compound	symmetry	functional	result
hexagonal intermetallic La6PtBi2	P-62m	r²SCAN+rVV10	main component V_zz of the EFG tensor at Pt 24.4 ×10²¹ V/m²; Pt-site field-gradient asymmetry parameter 0.10; Bi-site field-gradient asymmetry parameter 0.45
monoclinic Rb2OsO2F4	C2/m	r²SCAN	main component V_zz of the EFG tensor at Os -49.5 ×10²¹ V/m²; Os-site field-gradient asymmetry parameter 0.04
ScMgIrPt	P4mm	r²SCAN	main component V_zz of the EFG tensor at Pt -18.4 ×10²¹ V/m²; Pt-site field-gradient asymmetry parameter 0.00
rhombohedral HgSnCl2 (mercury tin chloride)	R-3m	r²SCAN+rVV10	main component V_zz of the EFG tensor at Hg 0.46 ×10²¹ V/m²; Hg-site field-gradient asymmetry parameter 0.00; magnitude of e²qQ/h at the Hg site 4.29 MHz; highest Hg NQR frequency 2.14 MHz
tetragonal Ni2IrGe (nickel iridium germanide)	P4/mmm	r²SCAN	main component V_zz of the EFG tensor at Ir -23.9 ×10²¹ V/m²; Ir-site field-gradient asymmetry parameter 0.00
orthorhombic La5IrSi2 (lanthanum iridium silicide)	Pnma	r²SCAN	main component V_zz of the EFG tensor at Ir 34.1 ×10²¹ V/m²; Ir-site field-gradient asymmetry parameter 0.69; magnitude of e²qQ/h at the Ir site 673 MHz; highest Ir NQR frequency 362 MHz
Ni4Pd5Pt2	C2/m	r²SCAN	main component V_zz of the EFG tensor at Pt 2.93 ×10²¹ V/m²; Pt-site field-gradient asymmetry parameter 0.77
tetragonal intermetallic CuAgAuZn	I-4m2	r²SCAN	main component V_zz of the EFG tensor at Au 3.01 ×10²¹ V/m²; Au-site field-gradient asymmetry parameter 0.00; magnitude of e²qQ/h at the Au site 39.8 MHz; highest Au NQR frequency 19.9 MHz; main component V_zz of the EFG tensor at Zn -0.17 ×10²¹ V/m²
monoclinic AuV2Te6 (gold vanadium telluride)	C2/m	r²SCAN+rVV10	main component V_zz of the EFG tensor at Au -34.0 ×10²¹ V/m²; Au-site field-gradient asymmetry parameter 0.06; magnitude of e²qQ/h at the Au site 449 MHz; highest Au NQR frequency 225 MHz
hexagonal intermetallic HfAu2Zn	P63/mmc	r²SCAN	main component V_zz of the EFG tensor at Au -1.28 ×10²¹ V/m²; Au-site field-gradient asymmetry parameter 0.00
tetragonal intermetallic Nb2CoPt9	P4/mmm	r²SCAN	main component V_zz of the EFG tensor at Nb -0.54 ×10²¹ V/m²; Nb-site field-gradient asymmetry parameter 0.26; magnitude of e²qQ/h at the Nb site 4.16 MHz; highest Nb NQR frequency 0.690 MHz; main component V_zz of the EFG tensor at Co 4.56 ×10²¹ V/m²; Co-site field-gradient asymmetry parameter 0.10
tetragonal LaYbOs2Si2 (lanthanum ytterbium osmium silicide)	P4mm	r²SCAN	main component V_zz of the EFG tensor at Os 22.4 ×10²¹ V/m²; Os-site field-gradient asymmetry parameter 0.15
monoclinic intermetallic Au2Zn8Sn	C2/m	r²SCAN	main component V_zz of the EFG tensor at Au -6.39 ×10²¹ V/m²; Au-site field-gradient asymmetry parameter 0.36; magnitude of e²qQ/h at the Au site 84.5 MHz; highest Au NQR frequency 43.1 MHz
tetragonal intermetallic TiRhIrIn	I-4m2	r²SCAN	main component V_zz of the EFG tensor at Ir 8.17 ×10²¹ V/m²; Ir-site field-gradient asymmetry parameter 0.00; magnitude of e²qQ/h at the Ir site 161 MHz; highest Ir NQR frequency 80.6 MHz
monoclinic Ir2PtGe4 (iridium platinum germanide)	C2/m	r²SCAN	main component V_zz of the EFG tensor at Ir 12.2 ×10²¹ V/m²; Ir-site field-gradient asymmetry parameter 0.97; magnitude of e²qQ/h at the Ir site 240 MHz; highest Ir NQR frequency 138 MHz; main component V_zz of the EFG tensor at Pt 13.3 ×10²¹ V/m²; Pt-site field-gradient asymmetry parameter 0.31
orthorhombic intermetallic Sr2PtZn3	Fmmm	r²SCAN	main component V_zz of the EFG tensor at Pt 20.7 ×10²¹ V/m²; Pt-site field-gradient asymmetry parameter 0.16
orthorhombic intermetallic LaNi2Au	Pmma	r²SCAN	main component V_zz of the EFG tensor at Au -24.7 ×10²¹ V/m²; Au-site field-gradient asymmetry parameter 0.22
orthorhombic HgZn(AsO4)(OH)	Pnma	r²SCAN	main component V_zz of the EFG tensor at Hg -45.2 ×10²¹ V/m²; Hg-site field-gradient asymmetry parameter 0.09; magnitude of e²qQ/h at the Hg site 423 MHz; highest Hg NQR frequency 212 MHz
tetragonal NaCaHgF6 (sodium calcium mercury fluoride)	P42nm	r²SCAN	main component V_zz of the EFG tensor at Hg 24.8 ×10²¹ V/m²; Hg-site field-gradient asymmetry parameter 0.25; magnitude of e²qQ/h at the Hg site 232 MHz; highest Hg NQR frequency 117 MHz
orthorhombic intermetallic SrAuZn	Pnma	r²SCAN	main component V_zz of the EFG tensor at Au 13.0 ×10²¹ V/m²; Au-site field-gradient asymmetry parameter 0.11
Ta5Nb6Pt	Immm	r²SCAN	main component V_zz of the EFG tensor at Pt 1.77 ×10²¹ V/m²; Pt-site field-gradient asymmetry parameter 0.57
Rb2HgNpBr6	R3	r²SCAN+U	main component V_zz of the EFG tensor at Hg 1.29 ×10²¹ V/m²; Hg-site field-gradient asymmetry parameter 0.00; magnitude of e²qQ/h at the Hg site 12.1 MHz; highest Hg NQR frequency 6.05 MHz
TaMnNiPt	Pmmm	r²SCAN	main component V_zz of the EFG tensor at Pt -8.13 ×10²¹ V/m²; Pt-site field-gradient asymmetry parameter 0.71
trigonal FeGaIrO6 (iron gallium iridium oxide)	P-31c	r²SCAN+U	main component V_zz of the EFG tensor at Ir 5.15 ×10²¹ V/m²; Ir-site field-gradient asymmetry parameter 0.03; magnitude of e²qQ/h at the Ir site 102 MHz; highest Ir NQR frequency 50.8 MHz